Calculated properties

At the RPBE on rescaled PBEsol geometries level, adsorbed F* on the (110) facet of W (Im-3m, cubic) (unreconstructed, with the step along [1-11], on the vicinal (5 4 -1) surface with terraces 11.6 Å wide, one F per 8.2 Å of step, with F in the terrace's middle, bonded to 2 W of the terrace) (remark: not checked against measurements) shows an energy relative to its best terrace site of 0.13 eV. According to RPBE on rescaled PBEsol geometries, adsorbed P* on the (111) facet of Cu (Fm-3m, cubic) (unreconstructed, with the B step (close-packed, with a triangular microfacet), on the vicinal (332) surface with terraces 11.7 Å wide, one P per 7.6 Å of step, with P at the step, bonded to 1 Cu of the step's foot, 2 Cu of the step's edge and 2 Cu of the terrace) (remark: not checked against measurements) has an energy relative to its best terrace site of -0.61 eV. At the GGA-PBEsol level, adsorbed O* on the (111) facet of Al (Fm-3m, cubic) (unreconstructed, with the B step (close-packed, with a triangular microfacet), on the vicinal (332) surface with terraces 13.1 Å wide, one O per 8.5 Å of step, with O at the step, in an fcc hollow, bonded to 2 Al of the terrace and 1 Al of the step's foot) (remark: not checked against measurements) shows an energy relative to its best terrace site of 0.11 eV.